Computed values

[r2SCAN] TiV2Ga3 [No. 65], -2.4% uniaxial strain along [010]: volume = 14.2 Å³ per atom
[PBEsol] TaVIr2O8 [Immm]: lowest optical phonon at the zone centre (negative if imaginary) = 44.15 cm⁻¹